Simulation summary

Task: estimate the PET-OMat-S (machine-learned potential) result for a Ge4S3Se5(100) slab (#5) (15.3 Å thick).
Answer: specific surface energy 0.3 J/m2

Task: estimate the PBE+D3(BJ) result for a Rb2S3(100) slab (#36) (7.6 Å thick) (remark: doubtful: it includes the strain energy of another functional's geometry).
Answer: specific surface energy 0.4 J/m2